Computed values

anatase titanium dioxide (I4₁/amd, #141), vanadium dopant on a titanium site, energetically preferred configuration in each charge state
functional: HSE06 hybrid DFT
remark: an unsure charge correction; the supercell may bias an open shell's anisotropy; not checked against measurements
thermodynamic transition level ε(0/-1) relative to the valence band maximum at a hydrostatic volumetric strain of +1.5%: 2.957 eV
ε(0/-1) − E_VBM at +2% biaxial (001) strain: 2.820 eV
thermodynamic transition level (0/-1) relative to the valence band maximum, uniaxial stress along [100] giving +1% strain, energetically preferred orientation: 2.965 eV